{"formula": "CdLiPS₄", "sg": "I4̄, #82", "xc": "PET-OMat-S (machine-learned potential)", "orientation-averaged phonon thermal conductivity at 300 K [W/(m K)]": 1.998, "lattice contribution to the thermal conductivity normal to the c axis at 300 K [W/(m K)]": 1.918, "lattice thermal conductivity in the c direction at 300 K [W/(m K)]": 2.157, "lattice thermal conductivity (κ_xx + κ_yy + κ_zz)/3 at 300 K with one isotope per element [W/(m K)]": 2.007}